Computed values

According to DFT-LDA, monoclinic C6 Cr1 Mo2 Nb1 W2 [Cm] (remark: doubtful: it includes the strain energy of another functional's geometry) has a ΔE_mix vs. Amm2 WMoCrC3 and Amm2 WMoNbC3 of 6.221 meV atom⁻¹.